Computed values

1. Tb₂MnGa₆ [Fm3̄m, No. 225]: r²SCAN Re(ε) at 633 nm 6.2, absorptive part ε2 of the complex permittivity for 633 nm light 26
2. Cs₂Tl₃Bi [C2/c, No. 15]: r²SCAN DOS at EF 0.38 per eV per atom
3. AgMnO₂ [Cmcm, No. 63]: r2SCAN+U shifted to the HSE06 gap theoretical absorption edge offset above Eg 0.52 eV, photon energy at which the direct absorption coefficient reaches 10 μm⁻¹ 3.66 eV, absorption coefficient at 589 nm from direct transitions 0.00 per μm, photovoltaic efficiency limit of a 0.5 μm film from direct optical transitions 7.6 %
4. Ca₅Pu₃N₈ [R3̄m, No. 166]: r²SCAN theoretical energy gap for the semiconducting spin direction 2.30 eV